DFT results

PBEsol gives cubic PdSiTe in F-43m (in the unit cell of PdGeTe) a resistivity ρ at 300 K of 47 uOhm cm.
PBEsol predicts that orthorhombic MoRh intermetallic in Cmmm (remark: doubtful: it relaxed to a cell whose proportions differ from the given one's by over 8%) has a resistivity ρ at 300 K of 6 uOhm cm.
r2SCAN predicts that tetragonal WIr intermetallic in I41/amd has a resistivity ρ at 300 K of 21 uOhm cm.
PBEsol gives hexagonal calcium titanium boride (CaTiB4) in P6/mmm a resistivity ρ at 300 K of 13 uOhm cm.
r2SCAN predicts that cubic vanadium silicide (VSi) in P213 (in the unit cell of WSi) has a resistivity ρ at 300 K of 39 uOhm cm.
PBEsol predicts that orthorhombic W3TaCN3 in Pmm2 (in the unit cell of VW3CN3) has a resistivity ρ at 300 K of 18 uOhm cm.
r2SCAN gives rhombohedral vanadium indium nitride (V2InN) in R-3m a resistivity ρ at 300 K of 47 uOhm cm.
PBEsol predicts that orthorhombic zirconium titanium hafnium nitride (ZrTiHfN3) in Imm2 (in the unit cell of ZrTiNbN3) has a resistivity ρ at 300 K of 15 uOhm cm.